Computed values

[PET-OMat-S (machine-learned potential)] RuSi₂ [Fm3̄m]: lowest optical phonon frequency at Γ (imaginary shown as negative) = 270.7 cm^-1
[PET-MAD-S 1.6+D3(BJ) (machine-learned potential)] LuAuH₂F₂ [R3m]: lowest optical phonon frequency at Γ (imaginary shown as negative) = -471.4 cm^-1
[PET-MAD-S 1.6+D3(BJ) (machine-learned potential)] Ga₃AlN₄ [P4̄3m], -0.8% biaxial strain parallel to (001): lowest optical phonon frequency at Γ (imaginary shown as negative) = 197.5 cm^-1
[r²SCAN] In₃P₂As [P3m1]: lowest optical phonon frequency at Γ (imaginary shown as negative) = 44.65 cm^-1
[SevenNet-0 (machine-learned potential)] Sr₂RuNbO₆ [P4/mmm]: lowest optical phonon frequency at Γ (imaginary shown as negative) = -125.3 cm^-1
[PET-OMat-S (machine-learned potential)] Mg₆AuCu [P4/mmm]: lowest optical phonon frequency at Γ (imaginary shown as negative) = 60.42 cm^-1
[PET-OMat-S (machine-learned potential)] Sn₆SSe₅ [C2/m]: lowest optical phonon frequency at Γ (imaginary shown as negative) = -49.39 cm^-1
[r²SCAN] Zr₃Ni₃Sb₄ [I4̄3d], external pressure of 2.5 GPa: lowest optical phonon frequency at Γ (imaginary shown as negative) = 95.37 cm^-1
[PBE+D3] InGaSe₂ [P6₃mc]: lowest optical phonon frequency at Γ (imaginary shown as negative) = 18.07 cm^-1
[PBEsol] δ-WN, -0.75% biaxial strain parallel to (0001): lowest optical phonon frequency at Γ (imaginary shown as negative) = 482.1 cm^-1
[SevenNet-l3i5 (machine-learned potential)] NaZnAs [P4/nmm], +2.25% equibiaxial strain in (001), other strain components zero: lowest optical phonon frequency at Γ (imaginary shown as negative) = 80.18 cm^-1
[PBE] NaSrLaTeO₆ [F4̄3m]: lowest optical phonon frequency at Γ (imaginary shown as negative) = -218.5 cm^-1